1. TiN/o-Hf₀.₅Zr₀.₅O₂/TiN stack in short circuit ((001)-oriented Pca2_1 film, Ti-terminated (111) electrodes), 8 cation planes thick, ordered alloy, at -1% biaxial strain, rock-salt TiN strained to fit the film, abrupt single-domain model, polarization counted from cubic fluorite: LDA on r2SCAN+rVV10 geometries (remark: the same calculation in HSE06 missed its lab check) electron barrier (interface that the polarization points toward) 0.83 eV